Computed values

Formula & Space group & System & Functional & Remark & Result \\
\hline
Mg-Y-Cu compound Mg4Y3Cu2 & - & thin (001)-oriented layer, about 8 Å thick (on the ordered crystal's own axes), with Sc for the outermost Y & WC & doubtful & density of states within about 0.2 eV of the Fermi level 0.827 states/eV per atom \\
Mn-Fe-Pt compound MnFe2Pt & #139 & (100) facet, 5.4 Å film & DFT (r2SCAN) & not the ground state & density of states within about 0.2 eV of the Fermi level 0.806 states/eV per atom; spin polarisation near the Fermi level -55.60 %; largest spin moment on one atom 4.091 μB \\
CrMoCN & #156 & - & r2SCAN+rVV10 & - & density of states within about 0.2 eV of the Fermi level 0.488 states/eV per atom; mean Fermi velocity 4.184 10⁵ m/s \\
C49 HfGe2 & - & (100) facet, 5.7 Å film & DFT (r2SCAN) & - & density of states within about 0.2 eV of the Fermi level 0.728 states/eV per atom \\
Co2PtNi2 & R-3m & (10-11) surface, 8.9 Å film & DFT (PBEsol) & - & density of states within about 0.2 eV of the Fermi level 1.299 states/eV per atom; spin polarisation near the Fermi level -71.90 %; largest spin moment on one atom 1.971 μB \\
Ca-Zn-In compound Ca5ZnIn4 & - & thin (110)-oriented layer, about 8 Å thick, with Cd for the outermost In & hybrid DFT (HSE06) & doubtful & density of states within about 0.2 eV of the Fermi level 0.606 states/eV per atom \\
Mg2NiAg & P4/mmm & - & DFT-LDA & - & density of states within about 0.2 eV of the Fermi level 0.456 states/eV per atom; mean Fermi velocity 6.464 10⁵ m/s \\
anti-rutile Ti2N & - & (101) facet, 10.2 Å film & N12 & - & density of states within about 0.2 eV of the Fermi level 0.995 states/eV per atom \\
LaNiGe2 & Cmcm & (001) surface, 8.4 Å film & hybrid DFT (HSE06) & - & density of states within about 0.2 eV of the Fermi level 0.339 states/eV per atom \\
barium platinum phosphide Ba4PtP & - & thin (001)-oriented layer, about 10 Å thick (on the ordered crystal's own axes), with Pd for the outermost Pt & HSEsol & - & density of states within about 0.2 eV of the Fermi level 0.707 states/eV per atom \\
Mo-Ni-Cu compound MoNiCu & #187 & (11-20) facet, 6.1 Å film & DFT (r2SCAN) & - & density of states within about 0.2 eV of the Fermi level 1.152 states/eV per atom \\
Sc2SbTe & #166 & (11-20) facet, 6.2 Å film & DFT-LDA & - & density of states within about 0.2 eV of the Fermi level 0.614 states/eV per atom \\
Pd-Cu-Zn-Al compound PdCuZnAl & #99 & (110) facet, 8.6 Å film & hybrid DFT (HSE06) & - & density of states within about 0.2 eV of the Fermi level 0.259 states/eV per atom \\
Ti-Ni-Cu-Al compound TiNiCuAl & #216 & (110) facet, 8.3 Å film & DFT (PBEsol) & - & density of states within about 0.2 eV of the Fermi level 0.707 states/eV per atom \\
Zr2TaSi2 & P4/mbm & (100) surface, 6.8 Å film & TM & - & density of states within about 0.2 eV of the Fermi level 1.065 states/eV per atom \\
Ag-Al compound Ag5Al & #189 & (10-10) facet, 8.6 Å film & HSEsol & doubtful & density of states within about 0.2 eV of the Fermi level 0.260 states/eV per atom \\